## La3AcRu (C2/m, monoclinic)
DFT-r2SCAN results
spectral extent of optical hyperbolicity: 0.00 eV
average interband ε₂ between 800 and 2500 nm: 43

## Mg5Bi2 (C2/c, monoclinic)
r²SCAN+rVV10 results
spectral extent of optical hyperbolicity: 0.00 eV
average interband ε₂ between 800 and 2500 nm: 48

## Ca2La3Ni2 (C2/m, monoclinic)
DFT-r2SCAN results
spectral extent of optical hyperbolicity: 0.00 eV
average interband ε₂ between 800 and 2500 nm: 42

## LaNiZnGa2 (Imm2, orthorhombic)
DFT-r2SCAN results
spectral extent of optical hyperbolicity: 0.00 eV
average interband ε₂ between 800 and 2500 nm: 36

## Pd8SbAs2 (C2/m, monoclinic)
DFT-r2SCAN results
spectral extent of optical hyperbolicity: 0.00 eV
average interband ε₂ between 800 and 2500 nm: 35

## V2Co9Zn (P4/mmm, tetragonal)
DFT-r2SCAN results
spectral extent of optical hyperbolicity: 0.00 eV
average interband ε₂ between 800 and 2500 nm: 54

## Zr4CoSi (P4/mcc)
DFT-r2SCAN results
spectral extent of optical hyperbolicity: 0.00 eV
average interband ε₂ between 800 and 2500 nm: 47

## ZnSn (P6_3/mmc, hexagonal)
DFT-r2SCAN results
spectral extent of optical hyperbolicity: 0.00 eV
average interband ε₂ between 800 and 2500 nm: 65